{"compound": "tetragonal BIn2N6Y3", "space_group": "P4mm", "method": "PET-OMAD-S (machine-learned potential)", "lowest ω_opt(Γ) (< 0 if imaginary) [cm⁻¹]": -487.1}
{"compound": "trigonal molybdenum sulfide selenide", "space_group": "P-3m1", "system": "+1.6% (0001) biaxial strain", "method": "HSE06@PBE", "calculated lowest direct band-gap energy E_dir [eV]": 0.977}
{"compound": "tetragonal intermetallic HfCrFe2", "space_group": "P4/mmm", "system": "uniaxially strained by -3.6% along [001]", "method": "PET-MAD-S 1.6 (machine-learned potential)", "lowest ω_opt(Γ) (< 0 if imaginary) [cm⁻¹]": 93.30}
{"compound": "rhombohedral intermetallic CoNi2Cu2", "space_group": "R3m", "system": "at a pressure of 10 GPa", "method": "PBEsol", "calculated energy gap [eV]": 0.00}
{"compound": "hexagonal ZrNbN2 (zirconium niobium nitride)", "space_group": "P-6m2", "system": "uniaxially strained by +4.5% along [11-20]", "method": "PET-OMat-S (machine-learned potential)", "lowest ω_opt(Γ) (< 0 if imaginary) [cm⁻¹]": 138.1}
{"compound": "rhombohedral C2PbSi", "space_group": "R3m", "method": "LDA", "remark": "doubtful: it includes the strain energy of another functional's geometry", "formation energy from the elements [eV/atom]": 0.85}
{"compound": "TaRu2Al", "space_group": "P4/mmm", "method": "PBE", "elastic stiffness c13 [GPa]": 138.1, "elastic stiffness c33 [GPa]": 417.5, "elastic stiffness c44 [GPa]": 108.2, "VRH Poisson's ratio": 0.276, "polycrystalline longitudinal elastic wave velocity vl [km/s]": 5.817, "S-wave velocity of the polycrystalline material [km/s]": 3.234}
{"compound": "trigonal Mo4SeTe7", "space_group": "P3m1", "system": "uniaxially strained by -1% along [1-100]", "method": "LDA", "average volume per atom [A^3/atom]": 24.0}
{"compound": "trigonal C7GeSi6Sn2", "space_group": "P3m1", "method": "MACE-MPA-0 (machine-learned potential)", "remark": "without LO-TO splitting", "highest-frequency Γ mode without LO–TO splitting [cm⁻¹]": 823}
{"compound": "jacutingaite HgPt2Se3", "method": "r2SCAN", "remark": "doubtful: it includes the strain energy of another functional's geometry", "formation energy from the elements [eV/atom]": -0.41}
{"compound": "trigonal BGa2N4Y", "space_group": "P3m1", "method": "r²SCAN+rVV10", "electron effective mass [m_e]": 0.52}
{"compound": "tetragonal MgLa2Ge2 (magnesium lanthanum germanide)", "space_group": "P4/mbm", "system": "uniaxially strained by -2% along [110]", "method": "LDA", "near-Fermi-level density of states (DOS, window half-width ≈ 0.2 eV) [states/eV per atom]": 0.400}
{"compound": "rhombohedral Co3NiSi4 (cobalt nickel silicide)", "space_group": "R3", "system": "-2% (11-20) biaxial strain", "method": "PET-OMAD-S (machine-learned potential)", "energy difference ΔE with respect to the unstrained lattice [meV atom⁻¹]": 11.33, "average in-plane stress (tensile positive) [GPa]": -8.736}
{"compound": "hexagonal NbReS2Se2", "space_group": "P-6m2", "method": "LDA+SOC", "near-Fermi-level density of states (DOS, window half-width ≈ 0.2 eV) [states/eV per atom]": 0.759}
{"compound": "tetragonal GeO8SiSn2", "space_group": "I-4", "system": "+0.75% (100) biaxial strain", "method": "PBEsol", "average volume per atom [A^3/atom]": 10.2}
{"compound": "PdAuPb4", "space_group": "I422", "system": "+2.4% biaxial strain in the (001) plane", "method": "r2SCAN", "a-axis length [Å]": 7.310, "cell length c [Å]": 5.722, "ρ [g/cc]": 12.30, "mean nearest-neighbour (NN) spacing [Å]": 3.017, "distance from palladium to the closest atom in its first coordination shell [Å]": 2.861, "longest Pd–neighbour distance in the first coordination sphere [Å]": 3.095}
{"compound": "rhombohedral CuAlTi2O6 (copper aluminum titanium oxide)", "space_group": "R3", "system": "+1.2% (0001) biaxial strain", "method": "PBEsol", "energy difference ΔE with respect to the unstrained lattice [meV atom⁻¹]": 3.750, "average in-plane stress (tensile positive) [GPa]": 5.129}
{"compound": "Heusler AlTiZr2", "system": "in the unit cell of HfZr2Al", "method": "PBE", "mean nearest-neighbour (NN) spacing [Å]": 3.004, "mean bond length between the Ti site and its 8 nearest neighbours [Å]": 3.004}
{"compound": "hexagonal Ag4COTe6", "space_group": "P-62m", "method": "RPBE", "calculated energy gap [eV]": 0.00}
{"compound": "TiSiC2", "space_group": "P63mc", "method": "PET-OMat-S (machine-learned potential)", "lowest ω_opt(Γ) (< 0 if imaginary) [cm⁻¹]": 101.7}
{"compound": "hexagonal gallium arsenide", "space_group": "P63/mmc", "method": "r2SCAN", "near-Fermi-level density of states (DOS, window half-width ≈ 0.2 eV) [states/eV per atom]": 0.409, "mean carrier speed at the Fermi energy [10⁵ m/s]": 8.490}
{"compound": "WMoGeSi3", "space_group": "Cm", "method": "optB88-vdW", "near-Fermi-level density of states (DOS, window half-width ≈ 0.2 eV) [states/eV per atom]": 0.120}
{"compound": "monoclinic LiCoF4 (lithium cobalt fluoride)", "space_group": "P21/c", "method": "AM05", "remark": "not the ground state", "magnetic moment per atom [μB per atom]": 0.67}
{"compound": "cubic intermetallic CaAu5", "space_group": "F-43m", "method": "RPBE", "near-Fermi-level density of states (DOS, window half-width ≈ 0.2 eV) [states/eV per atom]": 0.315}